Calculated properties

When ordered LiTa0.5Nb0.5O2 (P-6m2, No. 187) ((1,1) superlattice) is calculated with RPA@r2SCAN, the formation energy from the elements is -2.57 eV per atom.
We ran DFT-LDA on AuBaSn (Pnma, No. 62) (remark: doubtful: it includes the strain energy of another functional's geometry) and found that its formation energy from the elements is -0.73 eV per atom.
We ran LAK on PbPd6Sn (R-3m, No. 166) ((2,2) superlattice) (remark: doubtful: it includes the strain energy of another functional's geometry) and found that its formation energy from the elements is -0.30 eV per atom.
We ran DFT (PBEsol) on K2BiSbS2Te2 (Pm) (3 + 3 superlattice) and found that its formation energy from the elements is -0.64 eV per atom.
We ran MACE-MPA-0 (machine-learned potential) on Y2Si3Ge3 (C2/m) (2 + 2 superlattice) and found that its formation energy from the elements is -0.39 eV per atom.
When CMoNTi (P-3m1, No. 164) is calculated with DFT (PBEsol), the formation energy from the elements is -0.62 eV per atom.
When AlCoNbRu (F-43m, No. 216) is calculated with r2SCAN meta-GGA, the formation energy from the elements is -0.54 eV per atom.
When AuCaZn (Pnma, No. 62) is calculated with r2SCAN+SOC (remark: doubtful: it includes the strain energy of another functional's geometry), the formation energy from the elements is -0.68 eV per atom.
We ran DFT (PBEsol) on LaN4Rb2Re (I-4, No. 82) and found that its formation energy from the elements is -0.65 eV per atom.
When HfTaS2Se2 (Cm) is calculated with rVV10, the formation energy from the elements is -1.18 eV per atom.
We ran SevenNet-l3i5 (machine-learned potential) on CoMoNiW (P4/mmm, No. 123) ((2,2) superlattice) and found that its formation energy from the elements is 0.04 eV per atom.
When BNiRh2Sc (P4/mmm, No. 123) is calculated with AM05 (remark: doubtful: it includes the strain energy of another functional's geometry), the formation energy from the elements is -0.71 eV per atom.
When CsRbCu2SSe (Amm2) (1 + 1 superlattice) is calculated with AM05 (remark: doubtful: it includes the strain energy of another functional's geometry), the formation energy from the elements is -0.69 eV per atom.
We ran optB88-vdW on Rb2Zn2AsP (P-6m2) (1 + 1 superlattice) and found that its formation energy from the elements is -0.51 eV per atom.
We ran DFT (PBEsol) on Nb2NiPt (P2/m, No. 10) ((2,2) superlattice) and found that its formation energy from the elements is -0.40 eV per atom.
When AlNiRu2 (Fm-3m, No. 225) is calculated with SevenNet-0 (machine-learned potential), the formation energy from the elements is -0.20 eV per atom.
When GeHf (Pnma, No. 62) is calculated with optB88-vdW (remark: doubtful: it includes the strain energy of another functional's geometry), the formation energy from the elements is -0.56 eV per atom.
When CrMnTi4 (Cmmm, No. 65) ((1,1) superlattice) is calculated with r2SCAN meta-GGA, the formation energy from the elements is 0.06 eV per atom.
When ordered AlP0.5Sb0.5 (R-3m, No. 166) is calculated with SevenNet-l3i5 (machine-learned potential), the formation energy from the elements is -0.14 eV per atom.
We ran GAM on CoPd2InSb (P-6m2) (remark: doubtful: it includes the strain energy of another functional's geometry) and found that its formation energy from the elements is -0.18 eV per atom.
When Ca4CdSn2 (R-3m, No. 166) is calculated with r2SCAN+rVV10 (remark: doubtful: it includes the strain energy of another functional's geometry), the formation energy from the elements is -0.65 eV per atom.
When ordered Pb2CdSe1.5S1.5 (Pmmn, No. 59) ((2,2) superlattice) is calculated with r2SCAN meta-GGA, the formation energy from the elements is -0.66 eV per atom.
We ran optB88-vdW on MnP-type PdGe (Pnma) and found that its formation energy from the elements is -0.38 eV per atom.
We ran DFT-LDA on CuIrNbRu (Pmmm, No. 47) (remark: doubtful: it includes the strain energy of another functional's geometry) and found that its formation energy from the elements is -0.20 eV per atom.
We ran WC on CLaSi2V2 (P4/mmm, No. 123) (remark: doubtful: it includes the strain energy of another functional's geometry) and found that its formation energy from the elements is -0.65 eV per atom.
When AgCu2In (Pmmn, No. 59) is calculated with vdW-DF2 (remark: doubtful: it includes the strain energy of another functional's geometry), the formation energy from the elements is 0.24 eV per atom.
We ran MACE-MPA-0 (machine-learned potential) on MgO4Sr (C2, No. 5) and found that its formation energy from the elements is -1.82 eV per atom.
When Hg5Se2Te4Zn (P3m1, No. 156) is calculated with WC (remark: doubtful: it includes the strain energy of another functional's geometry), the formation energy from the elements is -0.21 eV per atom.
When Cr2Ga (I4/mmm) is calculated with DFT (PBEsol), the formation energy from the elements is -0.06 eV per atom.
When AuBiSr (P6_3mc, No. 186) is calculated with OFR2 (remark: doubtful: it includes the strain energy of another functional's geometry), the formation energy from the elements is -0.78 eV per atom.
When FeIr2Mo (P4/mmm, No. 123) is calculated with DFT (PBEsol), the formation energy from the elements is -0.21 eV per atom.
When Hf2NZr (Cmmm, No. 65) is calculated with PET-OMAD-S (machine-learned potential), the formation energy from the elements is -1.01 eV per atom.